## amorphous InGaZnO$_{4}$ cooled from the melt at 3 K/ps, O atom (bonded to 2 In and 1 Ga at 1.85 to 2.13 Å), quenched structure 2, no defects
r2SCAN with semicore states results
remark: such values missed their lab check; a learned potential made the glass
quadrupole coupling C_Q of ¹⁷O: 5.98 MHz